DFT results

With SevenNet-l3i5 (machine-learned potential), we obtain for rock-salt titanium mononitride [Fm-3m] (+1.2% biaxial strain in the (001) plane) (remark: without LO-TO splitting) a top zone-centre optical mode of 503 cm^-1.
Calculations on Ba2InVO6 [P4/mmm] with rSCAN (remark: doubtful: it includes the strain energy of another functional's geometry) yield an E<sub>form</sub> of -2.6 eV atom⁻¹.